Simulation summary

BeBrCl [Ima2], -2% uniaxial strain along [001] / PBE+D3(BJ) / elastic strain energy 0.367 meV/atom / uniaxial stress σ (positive in tension) -0.202 GPa